| Compound | Symmetry | System | Method | Flat-lens zone efficiency at λ = 2000 nm [%] |
|---|---|---|---|---|
| N₃ReSr | C2/c | gap: own, wavelength: 2000, pitch: 900, height: 1000 | Meep, on r²SCAN+rVV10 | 68 |